DFT results

We ran r2SCAN meta-GGA on Ca₂AgGe₂Si (Fmmm, #69) and found that its E_form is -0.53 eV atom⁻¹.

When CeCm₃(PO₄)₄ (Cm, #8) is calculated with r²SCAN+U, the E_form is -3.27 eV atom⁻¹.

When K₂Li₂SrF₇ (C2/m, #12) is calculated with r2SCAN meta-GGA, the E_form is -3.08 eV atom⁻¹.

We ran r2SCAN meta-GGA on TlCoUS₃ (Cmcm, #63) and found that its E_form is -1.15 eV atom⁻¹.

When Mn₂FeRh₃ (P4/mmm, #123) is calculated with r2SCAN meta-GGA, the E_form is -0.38 eV atom⁻¹.

When Cr2Ni9Zn (P4/mmm) is calculated with r2SCAN meta-GGA, the E_form is -0.03 eV atom⁻¹.

When Y₂PtZn₅ (Cmcm, #63) is calculated with r2SCAN meta-GGA, the E_form is -0.58 eV atom⁻¹.

When SrRhP (P2₁3, #198) is calculated with r2SCAN meta-GGA, the E_form is -1.16 eV atom⁻¹.

When Mg₂Ti₂Pt₃ (R3m, #160) is calculated with r2SCAN meta-GGA, the E_form is -0.86 eV atom⁻¹.

When Y₄AlSb (F4̄3m, #216) is calculated with r2SCAN meta-GGA, the E_form is -0.59 eV atom⁻¹.

When Mg₁₃Ag₂ (P1̄, #2) is calculated with r2SCAN meta-GGA, the E_form is -0.04 eV atom⁻¹.

When Ac₅W₂O₁₂ (P1, #1) is calculated with r²SCAN+U, the E_form is -3.26 eV atom⁻¹.

We ran r2SCAN meta-GGA on CsHg(NO₃)Cl₂ (P6₃/mmc, #194) and found that its E_form is -0.98 eV atom⁻¹.

When Sr₃P₂F (C2/c, #15) is calculated with r²SCAN+rVV10, the E_form is -1.96 eV atom⁻¹.

We ran r2SCAN meta-GGA on Nb5GaSb2 (I4/mcm) and found that its E_form is -0.39 eV atom⁻¹.

We ran r²SCAN+rVV10 on Fr₂Rh₃Se₄ (Fmmm, #69) and found that its E_form is -0.72 eV atom⁻¹.